DFT-HSE06 gives MnHfSe3 (space group Ama2) a computed minimum direct energy gap of 1.52 eV and a computed electronic band gap Eg with SOC included of 1.52 eV.